At the DFT-r2SCAN level, Hf2S (P63/mmc) (+2.4% uniaxial strain along [11-20]) (remark: without LO-TO splitting) shows a highest optical phonon frequency at Γ of 313 cm⁻¹.
According to DFT-PBEsol, tetragonal Mo-W-Ru compound Mo4WRu3 (No. 139) (remark: without LO-TO splitting) has a highest optical phonon frequency at Γ of 211 cm⁻¹.
According to DFT-r2SCAN, orthorhombic C2 Ge6 Si7 Sn1 (No. 44) (remark: without LO-TO splitting) has a highest optical phonon frequency at Γ of 588 cm⁻¹.
At the PET-OMat-S (machine-learned potential) level, hexagonal Pt-Rh compound Pt5Rh (No. 189) (remark: without LO-TO splitting) shows a highest optical phonon frequency at Γ of 179 cm⁻¹.
At the rVV10 level, rhombohedral MoV2S6 (molybdenum vanadium sulfide) (No. 148) (+0.8% uniaxial deformation along [11-20]) (remark: without LO-TO splitting) shows a highest optical phonon frequency at Γ of 411 cm⁻¹.
At the DFT-r2SCAN level, cubic Ba-Au-Bi compound Ba2AuBi (No. 225) (remark: without LO-TO splitting) shows a highest optical phonon frequency at Γ of 84 cm⁻¹.
At the DFT-PBEsol level, tetragonal In5 P2 Sb3 (No. 119) (remark: without LO-TO splitting) shows a highest optical phonon frequency at Γ of 286 cm⁻¹.
At the DFT-r2SCAN level, Zr4LiCu (Cmmm) (remark: without LO-TO splitting) shows a highest optical phonon frequency at Γ of 410 cm⁻¹.
According to BEEF-vdW, CaTl2SnSe4 (I-42m) (remark: without LO-TO splitting) has a highest optical phonon frequency at Γ of 222 cm⁻¹.
According to DFT-PBEsol, Li2MgZnN2 (R3m) (remark: without LO-TO splitting) has a highest optical phonon frequency at Γ of 552 cm⁻¹.
According to DFT-PBEsol, rhombohedral Mg3 O8 Sb2 (No. 166) (remark: without LO-TO splitting) has a highest optical phonon frequency at Γ of 741 cm⁻¹.
According to PET-MAD-S 1.6 (machine-learned potential), monoclinic Tl2TiBr6 (thallium titanium bromide) (No. 12) (remark: without LO-TO splitting) has a highest optical phonon frequency at Γ of 249 cm⁻¹.
According to PET-OMAD-S (machine-learned potential), Al3Ga2Sb2As3 (Cm) (+0.5% biaxial strain in the (001) plane) (remark: without LO-TO splitting) has a highest optical phonon frequency at Γ of 342 cm⁻¹.
According to DFT-HSE06, HfPdCuIn (F-43m) (+1.5% biaxial strain in the (110) plane) (remark: without LO-TO splitting) has a highest optical phonon frequency at Γ of 161 cm⁻¹.
According to DFT-PBEsol, tetragonal CdSe (cadmium selenide) (No. 87) (remark: without LO-TO splitting) has a highest optical phonon frequency at Γ of 223 cm⁻¹.
According to DFT-HSE06, MgHfRuCu (F-43m) (remark: without LO-TO splitting) has a highest optical phonon frequency at Γ of 288 cm⁻¹.